Calculated properties

| Crystal | Symmetry | Functional | Result |
|---|---|---|---|
| ZnTiGa2 | P4/mmm | WC | density of states within about 0.2 eV of the Fermi level 0.273 states/eV per atom; mean Fermi velocity 7.045 10⁵ m/s; shear modulus (Hill average) 78.36 GPa; Young's modulus (Hill average) 192.7 GPa; elastic constant C11 215.5 GPa; elastic constant C12 67.81 GPa |
| monoclinic Ge$_2$ZrSnO$_6$ | Pm | DFT-PBEsol | hole mass (harmonic mean over directions) 1.173 m_e |